Simulation summary

Within r2SCAN meta-GGA, B2 Fe2 Y1 (space group I4/mmm, tetragonal) (remark: the magnetic order is undecided) is found to have a magnetization M of 0.6 μB/atom.

Fe2OsAl2Si3 (space group P-1) was studied in r2SCAN meta-GGA, where its magnetization M equals 0.0 μB/atom.

Ba1 Cs1 Sb1 (space group P-62m, hexagonal) was studied in r2SCAN meta-GGA, where its magnetization M equals 0.0 μB/atom.

Within r2SCAN meta-GGA, Mg4HgCd3Zn4As8 (space group C2/c) is found to have a magnetization M of 0.0 μB/atom.

Within r2SCAN meta-GGA, CaPr2YZn2 (space group P4/mmm) (remark: 4f moments left out) is found to have a magnetization M of 0.0 μB/atom.

Ir1 O4 Rh1 (space group Cmmm, orthorhombic) was studied in r2SCAN meta-GGA, where its magnetization M equals 0.0 μB/atom.

C3 N2 Si4 Zn1 (space group I-4m2, tetragonal) was studied in r2SCAN meta-GGA, where its magnetization M equals 0.0 μB/atom.

Within r2SCAN meta-GGA, Al5 Si1 Zr2 (space group P4/mmm, tetragonal) is found to have a magnetization M of 0.0 μB/atom.

ScHfN2 (space group P63/mmc) was studied in r2SCAN meta-GGA, where its magnetization M equals 0.0 μB/atom.

Within r2SCAN meta-GGA, Ca1 Li3 O5 Sb1 (space group P-1, triclinic) is found to have a magnetization M of 0.0 μB/atom.

HfSn2Se4 (space group Pbam) was studied in r2SCAN+rVV10, where its magnetization M equals 0.0 μB/atom.

Lu2 Pd1 Si3 (space group Pmma, orthorhombic) was studied in r2SCAN meta-GGA, where its magnetization M equals 0.0 μB/atom.

Co16 Lu5 Zr3 (space group P-43m, cubic) was studied in r2SCAN meta-GGA, where its magnetization M equals 0.6 μB/atom.

Within r2SCAN+rVV10, AgSbSe (space group Pnma) is found to have a magnetization M of 0.0 μB/atom.

Within r2SCAN+rVV10, HgIn2Se4 (space group Fd-3m) is found to have a magnetization M of 0.0 μB/atom.

Re1 W1 (space group P4_2/mmc, tetragonal) was studied in r2SCAN meta-GGA, where its magnetization M equals 0.0 μB/atom.

Within r2SCAN meta-GGA, Mg2 O4 Si1 (space group I-42d, tetragonal) is found to have a magnetization M of 0.0 μB/atom.

Within r2SCAN meta-GGA, Al2 O5 Si1 (space group R32, rhombohedral) is found to have a magnetization M of 0.0 μB/atom.

Within r2SCAN+U, Li1 N1 O5 W3 (space group Cmc2_1, orthorhombic) is found to have a magnetization M of 0.0 μB/atom.

Ge1 S1 Tl1 (space group P-3m1, trigonal) was studied in r2SCAN+rVV10, where its magnetization M equals 0.0 μB/atom.

Al1 S3 Si1 (space group Cmc2_1, orthorhombic) was studied in HSE06+D3, where its magnetization M equals 0.0 μB/atom.

Within r2SCAN meta-GGA, Fe8 Hf1 Sb7 Ta6 (space group R3, rhombohedral) is found to have a magnetization M of 0.0 μB/atom.

Within r2SCAN+rVV10, Ir3 Si1 Y2 (space group R-3m, rhombohedral) is found to have a magnetization M of 0.0 μB/atom.

La2 S5 Sn1 (space group Pbam, orthorhombic) was studied in r2SCAN meta-GGA, where its magnetization M equals 0.0 μB/atom.